compound, symmetry, functional, result
rhombohedral MnNa₂GeBr₆, "R3, #146", r2SCAN+U+rVV10, quadrupole coupling size (Ge) 0.266 MHz; highest NQR line (Ge) 0.041 MHz
CuMnP2S6, C2, r2SCAN+rVV10, quadrupole coupling size (Mn) 15.7 MHz; highest NQR line (Mn) 4.44 MHz; field gradient Vzz (P) -1.39 ×10²¹ V/m²; field gradient's asymmetry (P) 0.87
rhombohedral LuBiB₂O₆, "R-3, #148", DFT-r2SCAN, quadrupole coupling size (Bi) 73.2 MHz; highest NQR line (Bi) 12.2 MHz; field gradient Vzz (B) 3.14 ×10²¹ V/m²; field gradient's asymmetry (B) 0.00; quadrupole coupling size (B) 3.08 MHz; highest NQR line (B) 1.54 MHz
tetragonal AlGa₉In₂, "P4/mmm, #123", DFT-r2SCAN, quadrupole coupling size (Al) 2.77 MHz; highest NQR line (Al) 0.832 MHz
monoclinic InBeNaBr₄, "P2₁/m, #11", r2SCAN+rVV10, quadrupole coupling size (Be) 0.041 MHz; highest NQR line (Be) 0.023 MHz; field gradient Vzz (In) -1.92 ×10²¹ V/m²; field gradient's asymmetry (In) 0.62; quadrupole coupling size (In) 35.9 MHz; highest NQR line (In) 5.79 MHz
trigonal NbSrTeO₆, "P-31c, #163", DFT-r2SCAN, quadrupole coupling size (Nb) 1.52 MHz; highest NQR line (Nb) 0.253 MHz; field gradient Vzz (Te) 0.76 ×10²¹ V/m²; field gradient's asymmetry (Te) 0.00; field gradient Vzz (O) 7.97 ×10²¹ V/m²; field gradient's asymmetry (O) 0.23
trigonal SnGa₂Au₂Sr, "P-3m1, #164", DFT-r2SCAN, quadrupole coupling size (Ga) 41.1 MHz; highest NQR line (Ga) 20.6 MHz
La2YInO, P4/mmm, r2SCAN+rVV10, quadrupole coupling size (O) 0.412 MHz; highest NQR line (O) 0.124 MHz